Calculated properties

Task: estimate the r2SCAN ΔSCF result for a Ga atom (neighbours O at 1.81, 1.83, 1.87 and 1.87 Å; nearest metal Ga at 3.04 Å) in low-density amorphous structure of InGaZnO<sub>4</sub> at 5.24 grams per cubic centimetre (quenched structure 5, no defects) (remark: not checked against measurements; a learned potential made the glass).
Answer: gallium 2p core-level binding energy minus its mean value in the film without defects 0.19 eV